compound, system, method, remark, result
the gas-phase oxidative addition RhCl(CO) + H2O → RhH(OH)Cl(CO), -, CCSD(T)//ωB97X-D3(BJ), "the same calculation in ωB97M-V missed its lab check on activation energies; its basis overbinds saddles with such heavy atoms, so the barrier is probably too low", "activation enthalpy at 298 K (from separated reactants, singlet path) 26.4 kJ/mol"
gas-phase reaction Al(CH3CH(CH2)CH3)2(acac) → AlH(CH3CH(CH2)CH3)(acac) + CH3C(CH2)CH3, acac: acetylacetonate, ωB97M-V//PBE0-D3(BJ), this method missed its lab check on main-group barriers, activation enthalpy at 298 K (one step) 201.7 kJ/mol
gas-phase reaction Al(CH3CH(CH3)O)I2 → AlHI2 + CH3C(CH3)O, -, ωB97M-V//PBE0-D3(BJ), this method missed its lab check on main-group barriers; the saddle lies below the separated products, activation enthalpy at 298 K (one step) 117.7 kJ/mol
gas-phase reaction BMe2(NEtMe) → BMe2(NHMe) + C2H4, -, ωB97M-V//PBE0-D3(BJ), not checked against measurements, activation enthalpy at 298 K (one step) 338.4 kJ/mol; Gibbs energy of activation at 298 K and 1 bar (one step) 339 kJ/mol; Gibbs energy of activation at 500 K and 1 bar (one step) 339 kJ/mol; Gibbs energy of activation at 700 K and 1 bar (one step) 338 kJ/mol
gas-phase reaction Ru(EtCp)Me(CO)2 + H2 → RuHMe(CO)2 + EtCpH, -, PBE0-D3(BJ), not checked against measurements; the saddle lies below the separated products; oxidative addition wasn't searched, "activation enthalpy at 298 K (one step, from separated reactants) 209.2 kJ/mol; activation entropy at 298 K and 1 bar (one step, from separated reactants) -105 J/(mol K)"
gas-phase reaction Te(OiPr)2 → Te(OH)(OiPr) + propene, -, r²SCAN-D4//PBE0-D3(BJ), not checked against measurements, activation enthalpy at 298 K (one step) 201.9 kJ/mol
gas-phase reaction HfH4 + H2O → HfH3(OH) + H2, -, PBE0-D3(BJ), not checked against measurements; the reactants first form a complex; the barrier from the reactants' complex may be much higher, "activation enthalpy at 298 K (one step, from separated reactants) -60.4 kJ/mol; activation entropy at 298 K and 1 bar (one step, from separated reactants) -120 J/(mol K)"
the gas-phase ligand exchange Ru(acac)2(CO)2 + Si2H6 → RuH(acac)(CO)2 + CH3C(O)CHC(CH3)OSiH2SiH3, acac: acetylacetonate, r²SCAN-D4//ωB97X-D3(BJ), "not checked against measurements; part of the path wasn't followed, so the barrier may be higher", "activation enthalpy at 298 K (from separated reactants, singlet path) 114.8 kJ/mol"
gas-phase reaction SiMe2(NMe2)2 + HF → SiMe2F(NMe2) + HNMe2, -, CCSD(T)//PBE0-D3(BJ), not checked against measurements; the barrier from the reactants' complex may be much higher, "activation enthalpy at 298 K (one step, from separated reactants) 14.9 kJ/mol"
MoO2I2 + SiH2Cl2 → MoH(O)2I + SiHCl2I (gas-phase ligand exchange), -, CCSD(T)//ωB97X-D3(BJ), "not checked against measurements; its basis overbinds saddles with such heavy atoms, so the barrier is probably too low", "activation enthalpy at 298 K (from separated reactants, singlet path) 109.2 kJ/mol"
gas-phase silylation ScCp2Cl + SiH4 → Sc(SiH3)Cp2 + HCl, -, r²SCAN-D4//ωB97X-D3(BJ), not checked against measurements; the saddle lies below the separated products, "activation enthalpy at 298 K (from separated reactants, singlet path) 149.9 kJ/mol"
"GeCl2 + SiH3 → GeCl + SiH3Cl (abstraction, gas phase)", -, PW6B95-D3(BJ)//ωB97X-D3(BJ), the same calculation in ωB97M-V missed its lab check on activation energies; the saddle lies below the separated products, "activation enthalpy at 298 K (from separated reactants, doublet path) -46.6 kJ/mol"
vapor-phase oxidative addition (OA) step Pt(CH3)2(CO)2 + NH3 → PtH(CH3)2(NH2)(CO)2, -, r²SCAN-D4//ωB97X-D3(BJ), the same calculation in ωB97M-V missed its lab check on activation energies, "activation enthalpy at 298 K (from separated reactants, singlet path) 249.2 kJ/mol"
the gas-phase reaction Al(CH3CH(CH3)O)(CH3)2 + SiCl(OSiH3)3 → Al(CH3)2Cl + Si(OSiH3)3(OCH(CH3)2), second reactant: a molecular model of a chloride; surface modeled: silica, PBE0-D3(BJ)//ωB97X-D3(BJ), not checked against measurements, "activation enthalpy at 298 K (from separated reactants, singlet path) -33.0 kJ/mol"
gas-phase reaction InCp + NH3 → In(NH2) + CpH, -, PBE0-D3(BJ), not checked against measurements; the saddle lies below the separated products; the barrier from the reactants' complex may be much higher, "activation enthalpy at 298 K (one step, from separated reactants) 95.8 kJ/mol; activation entropy at 298 K and 1 bar (one step, from separated reactants) -133 J/(mol K)"
gas-phase reaction TaF4(NHtBu) → TaF4(NH2) + Me2C=CH2, -, ωB97M-V//PBE0-D3(BJ), not checked against measurements, activation enthalpy at 298 K (one step) 227.4 kJ/mol; Gibbs energy of activation at 298 K and 1 bar (one step) 220 kJ/mol; Gibbs energy of activation at 500 K and 1 bar (one step) 216 kJ/mol; Gibbs energy of activation at 700 K and 1 bar (one step) 212 kJ/mol
the gas-phase ligand exchange Ru(Me-amd)2(CO)2 + SiH2Cl2 → Ru(Me-amd)Cl(CO)2 + SiH2ClN(C(CH3)(NCH3))(CH3), "Me-amd: N,N'-dimethylacetamidinate", PW6B95-D3(BJ)//ωB97X-D3(BJ), not checked against measurements; the saddle lies below the separated products, "activation enthalpy at 298 K (from separated reactants, singlet path) 5.7 kJ/mol"
gas-phase reaction MoCp2 + SiH3OH → MoH(OSiH3)Cp2, "second reactant: a molecular model of a lone silanol, in its smallest model; surface modeled: silica", PBE0-D3(BJ)//ωB97X-D3(BJ), not checked against measurements, "activation enthalpy at 298 K (from separated reactants, singlet path) 30.2 kJ/mol"
gas-phase reaction Ti(N(CH3)2)4 + cyclo[NHSiH2NHSiH2] → Ti(cyclo[NSiH2NHSiH2])(N(CH3)2)3 + HN(CH3)2, second reactant: a molecular model of a silazane ring of two Si; surface modeled: silicon nitride, ωB97M-V//ωB97X-D3(BJ), not checked against measurements; a structure keeps a stray imaginary mode, "activation enthalpy at 298 K (from separated reactants, singlet path) 30.4 kJ/mol"
the gas-phase reaction Si(OiPr)4 + H2O → Si(OH)(OiPr)3 + iPrOH, -, PBE0-D3(BJ), not checked against measurements; the barrier from the reactants' complex may be much higher, "activation enthalpy at 298 K (one step, from separated reactants) 83.5 kJ/mol; activation entropy at 298 K and 1 bar (one step, from separated reactants) -173 J/(mol K)"
gas-phase reaction Al(CH3CH(CH2)CH3)2(MeCp) → AlH(CH3CH(CH2)CH3)(MeCp) + CH3C(CH2)CH3, -, PBE0-D3(BJ), the same calculation in ωB97M-V missed its lab check on main-group barriers, activation enthalpy at 298 K (one step) 130.6 kJ/mol; activation entropy at 298 K and 1 bar (one step) -13 J/(mol K)
vapor-phase conversion of Rh(CH2CHCH2)3 to Rh((CH3)3CNH)(CH2CHCH2)2 by protonolysis with (CH3)3CNH2 (byproduct CH3CHCH2), -, PW6B95-D3(BJ)//ωB97X-D3(BJ), the same calculation in ωB97M-V missed its lab check on activation energies, "activation enthalpy at 298 K (from separated reactants, singlet path) 82.0 kJ/mol"
the gas-phase reaction WO2Cl2 + NH3 → WO2Cl(NH2) + HCl, -, r²SCAN-D4//PBE0-D3(BJ), not checked against measurements; the barrier from the reactants' complex may be much higher, "activation enthalpy at 298 K (one step, from separated reactants) 51.2 kJ/mol"
gas-phase reaction Zr(OtBu)4 → Zr(OH)(OtBu)3 + Me2C=CH2, -, PBE0-D3(BJ), not checked against measurements, activation enthalpy at 298 K (one step) 245.9 kJ/mol; activation entropy at 298 K and 1 bar (one step) -14 J/(mol K)
gas-phase reaction SeMe2 + NH3 → SeMe(NH2) + CH4, -, r²SCAN-D4//ωB97M-V, not checked against measurements; the program warned about an electronic state; the barrier from the reactants' complex may be much higher, "activation enthalpy at 298 K (one step, from separated reactants) 332.1 kJ/mol"
gas-phase reaction Ga(NEtMe)3 + NH3 → Ga(NH2)(NEtMe)2 + HNEtMe, -, ωB97M-V//PBE0-D3(BJ), not checked against measurements; the saddle lies below the separated products; the reactants first form a complex; the barrier from the reactants' complex may be much higher, "activation enthalpy at 298 K (one step, from separated reactants) -7.2 kJ/mol; Gibbs energy of activation at 298 K and 1 bar (one step, from separated reactants) 42 kJ/mol; Gibbs energy of activation at 500 K and 1 bar (one step, from separated reactants) 75 kJ/mol; Gibbs energy of activation at 700 K and 1 bar (one step, from separated reactants) 108 kJ/mol"
the gas-phase reaction Si(nPr)(OMe)3 + H2O → Si(nPr)(OH)(OMe)2 + MeOH, -, ωB97M-V//PBE0-D3(BJ) in PySCF, not checked against measurements; the barrier from the reactants' complex may be much higher, "activation enthalpy at 298 K (one step, from separated reactants) 91.0 kJ/mol"
vapor-phase oxidative addition (OA) step RhCl(PF3) + SiH2Cl2 → Rh(SiH2Cl)Cl2(PF3), -, PW6B95-D3(BJ)//ωB97X-D3(BJ), the same calculation in ωB97M-V missed its lab check on activation energies, "activation enthalpy at 298 K (from separated reactants, triplet path) 16.6 kJ/mol"
gas-phase ligand exchange Si(CH3)3(N(CH3)2) + BH3 → SiH(CH3)3 + BH2N(CH3)2, -, PW6B95-D3(BJ)//ωB97X-D3(BJ), not checked against measurements, "activation enthalpy at 298 K (from separated reactants, singlet path) -44.7 kJ/mol"
GeCl4 + SiH2Cl2 → GeHCl3 + SiHCl3 (gas-phase ligand exchange), -, PBE0-D3(BJ)//ωB97X-D3(BJ), not checked against measurements, "activation enthalpy at 298 K (from separated reactants, singlet path) 148.8 kJ/mol"
"H + VOCl3 → HCl + VOCl2 (abstraction, gas phase)", -, ωB97M-V//ωB97X-D3(BJ), this method missed its lab check on activation energies; a lower saddle may exist, "activation enthalpy at 298 K (from separated reactants, doublet path) 20.4 kJ/mol"
gas-phase reaction SiCl3(NEt2) → SiCl3(NHEt) + C2H4, -, r²SCAN-D4//PBE0-D3(BJ), not checked against measurements, activation enthalpy at 298 K (one step) 279.6 kJ/mol